Computed values

Li2MgCd3Sc2Te8 (C2) / DFT-r2SCAN (remark: doubtful) / harmonic average of the effective mass of holes over crystal directions 0.947 m₀
Ti$_{13}$La$_2$Se$_{12}$ (P1), middle pair / optPBE-vdW / D(E) averaged from about 0.4 eV below to about 0.4 eV above E$_F$ 0.793 states/eV per atom
CuY$_2$Te (Cmcm), (110) surface, 7.9 Å film / DFT (LDA) / D(E) averaged from about 0.2 eV below to about 0.2 eV above E$_F$ 1.122 states/eV per atom
ScBaB$_2$O$_6$ (R-3) / r²SCAN+D3(BJ)-ATM / D(E) averaged from about 0.4 eV below to about 0.4 eV above E$_F$ 0.440 states/eV per atom
hafnium ditelluride (HfTe$_2$) (R-3m), two-dimensional crystal, 2 layers / r²SCAN+D3(BJ) / average distance from each atom to its closest neighbor 2.880 Å / height difference Δz between the highest and lowest atoms 10.46 Å / average layer spacing d$_{avg}$ 6.969 Å
Rh$_2$LaB$_2$N (I4/mmm), S incorporated on the N sublattice ($\mathrm{S_{N}}$), 1 in 5 / DFT-r2SCAN / a-axis length 3.916 Å / unit cell dimension c 10.22 Å / average distance from the dopant site to its 2 nearest neighbors 2.114 Å / relative change in mean atomic volume 3.823 %
Ir$_4$LaGe$_6$ (I-42m), (001) surface, 8.9 Å film / optB88-vdW (remark: doubtful: it includes the strain energy of another functional's geometry) / surface energy γ 1.1 J m⁻²
MgCdHg2S4 (P-4m2) / r²SCAN50 / theoretical VBM–CBM gap 4.0 eV
C15 Co$_2$Ti, Ca incorporated on the Co sublattice ($\mathrm{Ca_{Co}}$), 1 in 16 / PET-OMat-S (machine-learned potential) / ΔE$_{sub}$ 3.9 eV
CrNi5 (P4/mmm) / PBEsol+SOC / magnetic moment 0.3 Bohr magnetons per atom
ordered Rb$_{0.5}$K$_{1.5}$CuAs (Pm), neutral vacant Rb site ($\mathrm{Va_{Rb}}$), 32-atom cell, from the pure elements / DFT-HSE06 / ΔE$_f$ 1.3 eV
ordered Hf$_{0.5}$Zr$_{0.5}$S$_{1.5}$Te$_{0.5}$ (P-3m1), Cl incorporated on the S sublattice ($\mathrm{Cl_{S}}$) (site 3 of 3), 1 in 18 / HSE06+D3(BJ) / D(E) averaged from about 0.4 eV below to about 0.4 eV above E$_F$ 0.227 states/eV per atom
ordered Rb$_{0.5}$K$_{0.5}$SbS$_2$ (C2), (100) surface, 19.0 Å film / DFT-HSE06 / average distance from each atom to its closest neighbor 2.616 Å / slab thickness between the outermost nuclei 18.22 Å / shortest interatomic contact 2.397 Å
In8P5Sb3 (Pm), neutral Sb-on-In antisite (site 6 of 8), 32-atom cell, from the pure elements / DFT (LDA) (remark: doubtful: it includes the strain energy of another functional's geometry) / ΔE$_f$ 1.5 eV
Cu$_4$Au (C2/m) / vdW-DF-cx / D(E) averaged from about 0.4 eV below to about 0.4 eV above E$_F$ 0.277 states/eV per atom
PtSbAs (P2$_1$3), (001) surface, 9.3 Å film / DFT-PBEsol / surface energy γ 1.0 J m⁻²
Al$_3$CuIr$_2$Hf$_3$ (P31m) / DFT-HSE06 / D(E) averaged from about 0.4 eV below to about 0.4 eV above E$_F$ 0.214 states/eV per atom
Si$_3$Ge$_2$C (Cmc2$_1$) / PET-MAD-S 1.6 (machine-learned potential) / K$_0$ 110 GPa
monoclinic AuTe2Cl(010) surface (No. 8), 8.0 Å thick film / DFT-PBEsol / CBM depth below vacuum 5.3 eV
TlAgO$_2$ (R-3m), (10-10) surface, 9.9 Å film / DFT-HSE06 / theoretical VBM–CBM gap 0.0 eV
Al$_7$Cu$_2$Sc$_3$ (C2/m), Ge incorporated on the Al sublattice ($\mathrm{Ge_{Al}}$) (6-fold site), 1 in 21 / DFT-HSE06 / D(E) averaged from about 0.4 eV below to about 0.4 eV above E$_F$ 0.300 states/eV per atom
Sr5Pt2Sn (Fmmm), Ni substituting for Pt, 1 in 8 / DFT-HSE06 / D(E) averaged from about 0.4 eV below to about 0.4 eV above E$_F$ 0.478 states/eV per atom
NiTl2OsO6 (Fm-3m) / PBEsol+U (remark: not the ground state) / theoretical energy gap between occupied and unoccupied states 0.000 eV
Ga$_3$Ag$_3$Mg (R-3m) / r²SCAN+SOC (remark: doubtful: it includes the strain energy of another functional's geometry) / formation energy per atom 0.0 eV atom⁻¹
Zn5S2SeTe2 (R3m) / PET-OMAD-S+D3(BJ) (machine-learned potential) (remark: without LO-TO splitting) / highest optical phonon frequency at Γ 339 cm^-1
AgCoY$_4$ (C2/c) / DFT-PBEsol / K$_0$ 56 GPa
In$_3$Ru, (100)-oriented slab, about 7 Å thick, with Pb for the outermost In / BEEF-vdW / D(E) averaged from about 0.2 eV below to about 0.2 eV above E$_F$ 0.824 states/eV per atom
AuNaI$_3$ (C2/m) / rVV10 / m$_e$* 0.37 m₀
RhPtCa$_2$Si$_2$ (P2$_1$/m) / DFT (LDA) / theoretical VBM–CBM gap 0.0 eV
Sr2Au4Ga3Al (P-4m2), neutral Ga vacancy (5-fold site), 30-atom cell / DFT-PBEsol / D(E) averaged from about 0.4 eV below to about 0.4 eV above E$_F$ 0.454 states/eV per atom
GaNi$_2$Co$_5$ (Amm2), neutral Co antisite on the Ni site ($\mathrm{Co_{Ni}}$) (site 1 of 2), 32-atom cell, from the pure elements / r²SCAN+rVV10 (remark: doubtful: it includes the strain energy of another functional's geometry) / ΔE$_f$ 0.2 eV
GaAlMg$_5$Ca (C2/c) / DFT-HSE06 / formation energy per atom -0.1 eV atom⁻¹